Simulation summary

Calculations on I substituting for Se in Hf5Se4 [I4/m] (1 in 12) with GGA-PBEsol yield a substitution energy of 1.48 eV. With r²SCAN, we obtain for a neutral Mo vacancy defect (next to 6 S) in TiMo3S6Se2 [Pmm2] (24-atom simulation cell) (remark: doubtful: the cell, or its vacuum, may be too small for this result) a density of states within about 0.4 eV of the Fermi level of 0.193 states/eV per atom. Calculations on TiCoGe [Pnma] with r²SCAN yield a density of states within about 0.4 eV of the Fermi level of 0.710 states/eV per atom. With r²SCAN, we obtain for CaMgZn2Al [I-4m2] a density of states within about 0.4 eV of the Fermi level of 0.456 states/eV per atom. With GGA-PBEsol, we obtain for Hf2Ni4ZnAl [P-3m1] a density of states within about 0.4 eV of the Fermi level of 0.600 states/eV per atom. With r²SCAN+SOC, we obtain for the (110) surface of Cs2TaBr6 [Fm-3m] (11.3 Å film) (remark: doubtful: it includes the strain energy of another functional's geometry) a surface energy of 0.11 J/m2. Calculations on Zr replacing Sr in SrPdAgSi2 [I-4m2] (1 out of 5) with MGGAC yield a density of states within about 0.4 eV of the Fermi level of 0.364 states/eV per atom. Calculations on Co2Pt3Cu3 [R3m] with r²SCAN yield a density of states within about 0.4 eV of the Fermi level of 0.735 states/eV per atom, a spin polarisation near the Fermi level of -31.50 % and a largest spin moment on one atom of 2.100 μB. Calculations on the (110) surface of PbZrF6 [Cmme] (15.6 Å film) with sX-LDA yield an electron affinity of 3.32 eV. Calculations on Sc replacing Au in A15 Ti3Au (1 out of 8) with GGA-PBEsol yield a density of states within about 0.4 eV of the Fermi level of 1.196 states/eV per atom. With LDA, we obtain for GaAlBP3 [P3m1] a calculated widest gap near the Fermi level of 0.775 eV and a calculated gap between filled and empty levels of 0.775 eV. With optB88-vdW, we obtain for Sr replacing Mg in MgW2O6 [Pmn21] (1 out of 4) (remark: doubtful: it includes the strain energy of another functional's geometry) a substitution energy of -1.24 eV. With GGA-PBEsol, we obtain for a (001)-oriented ScInZnSe3 surface [P21/m] (9.7-Å-thick slab) an electron affinity of 3.92 eV. Calculations on a (110)-oriented Y2CoAl surface [P4/mmm] (4.8-Å-thick slab) with GGA-PBEsol yield a work function of 2.98 eV. With MS-B86bl, we obtain for K2Hf2Br5Cl [Amm2] (remark: doubtful: it includes the strain energy of another functional's geometry) an energy of formation of -1.22 eV/atom. With HISS+SOC, we obtain for a (11-20)-oriented Ba2SnTe3 surface [P-3m1] (11.9-Å-thick slab) a calculated band gap of 1.47 eV. Calculations on Ni substituting for Zr in c-Zr3N4 [I-43d] (1 in 12) with GGA-PBEsol (remark: doubtful) yield a net spin moment of the cell of 1.399 μB and a largest spin moment on one atom of 0.687 μB. With HLE17, we obtain for MgCd2ZnS3Te [Pm] a mean electron mass of 0.24 m_e. With rev-vdW-DF2, we obtain for Ta2WTe4S2 [Cm] a volume of 24.1 Å³/atom. With r²SCAN, we obtain for a (010)-oriented CaAgGe2 surface [Pnma] (10.8-Å-thick slab) a mean distance to the nearest neighbour of 2.639 Å, a distance between the film's outermost nuclei of 9.097 Å and a shortest distance between two atoms of 2.428 Å. With SOGGA, we obtain for a (101)-oriented Nb5Te4 surface [I4/m] (10.3-Å-thick slab) a work function of 4.10 eV. With r²SCAN, we obtain for Ir5Ge7 [I4mm] a lattice constant a of 8.026 Å and a lattice constant c of 6.139 Å. With LDA, we obtain for a sheet of Sn2PtS6 [C2/m] (1 layer) an electron affinity of 5.14 eV. Calculations on LaLu3Co2Sn5 [Cm] with BLYP yield a density of states within about 0.4 eV of the Fermi level of 0.607 states/eV per atom. Calculations on a (110)-oriented HfZr2Cu surface [P4/mmm] (8.9-Å-thick slab) with GGA-PBEsol yield a density of states within about 0.2 eV of the Fermi level of 1.297 states/eV per atom. With TM, we obtain for Sc8Pt6SnGe [Fmm2] a density of states within about 0.4 eV of the Fermi level of 0.670 states/eV per atom and an energy of mixing from Sc4Pt3Ge and Sc4Pt3Sn in the Pmm2 structure of 5.198 meV/atom. With BEEF-vdW, we obtain for Ni substituting for As (site 1 of 2) in Sc4As3Te [P63/mmc] (1 in 18) a density of states within about 0.4 eV of the Fermi level of 0.387 states/eV per atom. With rev-vdW-DF2, we obtain for Al replacing Si (9-fold site) in Y3Pt2Si3 [Cmcm] (1 out of 18) (remark: doubtful: it includes the strain energy of another functional's geometry) a substitution energy of 0.82 eV. With r²SCAN, we obtain for a (10-10)-oriented MgZr3 surface [R-3m] (9.1-Å-thick slab) a density of states within about 0.2 eV of the Fermi level of 1.125 states/eV per atom. With SG4, we obtain for a (100)-oriented YCo2Ge2 surface [P4/nmm] (4.0-Å-thick slab) a calculated band gap of 0.00 eV. With PBEsol+DMFT, we obtain for a neutral Cr vacancy defect (site 1 of 3) in TlCr5S8 [C2/m] (28-atom simulation cell) (remark: not the ground state) a largest lasting moment of a d shell in the paramagnet of 3.025 μB and a largest instantaneous moment of a d shell of 3.268 μB. Calculations on a (001)-oriented Rh3Ni2CuAl6 surface [C2/m] (18.7-Å-thick slab) with HLE17 yield a work function of 5.34 eV.